Computed values

Within RPBE//rev-vdW-DF2, CH₃OH on Ru(0001) with 2.9 TMM nm⁻² preadsorbed (1.02 nm² cell, tmm: trimethylenemethane) (remark: the same calculation in rev-vdW-DF2 missed its lab check on clean surfaces; it binds differently on the clean surface) is found to have a weakening of adsorption relative to the clean surface (positive if weaker) of 0.18 eV.

MoO₂Cl₂ adsorbed on the Mo(321) surface precovered with 12.6 × 10^14 NH/cm² (periodic surface cell of 1.11 square nanometres) was studied in RPBE//rev-vdW-DF2 (remark: the same calculation in rev-vdW-DF2 missed its lab check on clean surfaces; a bond is so stretched that an adsorbate may be little more than its pieces; it may split as it lands; an adsorbed state may be short-lived), where its weakening of adsorption relative to the clean surface (positive if weaker) equals 2.39 eV.